[r²SCAN+U] Na2NiF6 in Fm-3m: density = 3.45 g/cm³, energy above competing phases = 33 meV/atom